Computed values

Si-doped GaAlAs2 (P-4m2, 1.4×10²¹ cm⁻³, 12.5% of Ga sites substituted), non-SOC calculation, ordered alloy host at its undoped r2SCAN lattice constants, periodic neutral impurity array by r2SCAN (remark: not checked against measurements; the sampled k-points may miss some valleys) => Fermi energy E_F above the conduction-band minimum (CBM) 0.532 eV
wurtzite CdS (P63mc) with Ga on 1.39% of the Cd sites (2.8×10²⁰ cm⁻³), periodic array of neutral dopants, at the undoped r2SCAN+rVV10 lattice, no spin-orbit coupling by LAK on r²SCAN geometries (remark: not checked against measurements) => rigid-band Fermi level above the CBM of the pristine host at the same electron density 0.625 eV, rigid-band density of states at the Fermi level of the undoped host at the same electron concentration 8.5e+20 per eV per cm³